Calculated properties

According to r2SCAN+rVV10, LaCdAsO [P4/nmm, no. 129] has a modulus of rigidity (G) of 40 GPa and a modulus of elasticity of 101 GPa.
According to DFT-r2SCAN, Rh4TcO8 [R-3m, no. 166] has a modulus of rigidity (G) of 19 GPa and a modulus of elasticity of 54 GPa.
According to DFT-r2SCAN, Mn2CoGa [P4/mmm, no. 123] has a modulus of rigidity (G) of 68 GPa and a modulus of elasticity of 170 GPa.
According to r2SCAN+U, LiNiRuO4 [Imma, no. 74] has a modulus of rigidity (G) of 55 GPa and a modulus of elasticity of 141 GPa.
According to DFT-r2SCAN, TaRu16Si15 [Fm-3m, no. 225] has a modulus of rigidity (G) of 124 GPa and a modulus of elasticity of 325 GPa.
According to DFT-r2SCAN, Ni3Ga2As [Pnma, no. 62] has a modulus of rigidity (G) of 56.2 GPa and a modulus of elasticity of 149 GPa.
According to DFT-PBEsol, Zr2FeZn [Fm-3m, no. 225] has a modulus of rigidity (G) of 37 GPa and a modulus of elasticity of 101 GPa.
At the r2SCAN+U level, Na2Mn3SiO6 [P-31m, no. 162] shows a modulus of rigidity (G) of 59 GPa and a modulus of elasticity of 152 GPa.
According to r2SCAN+U, Co2CrOsO6 [R-3, no. 148] has a modulus of rigidity (G) of 99 GPa and a modulus of elasticity of 256 GPa.
At the DFT-r2SCAN level, CoZn [P21/m, no. 11] shows a modulus of rigidity (G) of 58 GPa and a modulus of elasticity of 154 GPa.
At the r2SCAN+U level, K4Cu4OCl10 [C2/c] shows a modulus of rigidity (G) of 7 GPa and a modulus of elasticity of 19 GPa.
According to DFT-PBEsol, V3BO [Cmcm, no. 63] has a modulus of rigidity (G) of 154 GPa and a modulus of elasticity of 388 GPa.
According to r2SCAN+U, Ti2O3 [C2/c] has a modulus of rigidity (G) of 76 GPa and a modulus of elasticity of 203 GPa. Experiment gives Ti2O3 (α-Al2O3 type, R-3c) a shear modulus of 93.92 GPa (300 K, Hill average of single-crystal constants, ultrasonic pulse).
At the DFT-r2SCAN level, VMnRuAl [F-43m, no. 216] shows a modulus of rigidity (G) of 106 GPa and a modulus of elasticity of 261 GPa.
At the DFT-r2SCAN level, Nb2V4O9 [Cc, no. 9] shows a modulus of rigidity (G) of 86 GPa and a modulus of elasticity of 222 GPa.
At the r2SCAN+rVV10 level, HgAsO3 [P-31m] shows a modulus of rigidity (G) of 24 GPa and a modulus of elasticity of 66 GPa.
At the DFT-r2SCAN level, BeWMoN4 [R3m] shows a modulus of rigidity (G) of 188 GPa and a modulus of elasticity of 470 GPa.
According to r2SCAN+rVV10, P2O5 [Fdd2, no. 43] has a modulus of rigidity (G) of 28 GPa and a modulus of elasticity of 70 GPa. Experiment gives P2O5 (amorphous) a shear modulus of 12.1 GPa and a Young's modulus of 31.3 GPa (293 K).
At the r2SCAN+rVV10 level, LiLaCdTeO6 [R3, no. 146] shows a modulus of rigidity (G) of 50 GPa and a modulus of elasticity of 129 GPa.
According to r2SCAN+rVV10, Ti2Nb7WSe16 [P-6m2, no. 187] has a modulus of rigidity (G) of 55 GPa and a modulus of elasticity of 134 GPa.
At the DFT-r2SCAN level, Mo2CrB2 [P4/mbm, no. 127] shows a modulus of rigidity (G) of 199 GPa and a modulus of elasticity of 482 GPa.
According to DFT-r2SCAN, LiCoRuO4 [Imma, no. 74] has a modulus of rigidity (G) of 58 GPa and a modulus of elasticity of 155 GPa.
At the r2SCAN+U level, Pb2Mo2O(P2O7)2 [P-1] shows a modulus of rigidity (G) of 19 GPa and a modulus of elasticity of 49 GPa.
At the DFT-r2SCAN level, BaMn2Cu3GeAs2 [P4mm] shows a modulus of rigidity (G) of 26 GPa and a modulus of elasticity of 69 GPa.
According to DFT-r2SCAN, B6As [R-3m, no. 166] has a modulus of rigidity (G) of 184 GPa and a modulus of elasticity of 418 GPa.
At the DFT-r2SCAN level, YPO4 [Cmcm, no. 63] shows a modulus of rigidity (G) of 44 GPa and a modulus of elasticity of 111 GPa.
At the DFT-r2SCAN level, Mn5Al8 [I-43m] shows a modulus of rigidity (G) of 72 GPa and a modulus of elasticity of 176 GPa.
According to DFT-r2SCAN, Mg2Pd6Ag [P42/mnm, no. 136] has a modulus of rigidity (G) of 49 GPa and a modulus of elasticity of 131 GPa.
At the DFT-r2SCAN level, Sr2Ti2RuN5 [Immm, no. 71] shows a modulus of rigidity (G) of 74 GPa and a modulus of elasticity of 192 GPa.
At the r2SCAN+rVV10 level, ordered Hg0.5Zn0.5As2 [P1, no. 1] shows a modulus of rigidity (G) of 26 GPa and a modulus of elasticity of 68 GPa.
According to DFT-r2SCAN, Mn2FeCo2 [R-3m, no. 166] has a modulus of rigidity (G) of 70 GPa and a modulus of elasticity of 179 GPa.
At the DFT-r2SCAN level, V3(PO4)2 [C2/m, no. 12] shows a modulus of rigidity (G) of 84 GPa and a modulus of elasticity of 215 GPa.